Simulation summary

Calculations on a surface Cu atom (bonded to 9 Cu, and to O of the adsorbate; level with the adsorbate-free surface's top heavy atom; one of 3 alike) beside intact adsorbed SO2 on clean Cu(111) (adsorbed at an areal density of 1.14/nm²) with RPBE ΔSCF on r²SCAN+rVV10 geometries yield a core-level Cu 2p3/2 binding energy (from the Fermi level, calibrated to one measured line) of 932.49 eV and a core-level Cu 2p3/2 binding-energy shift (relative to the substrate's own line) of -0.32 eV.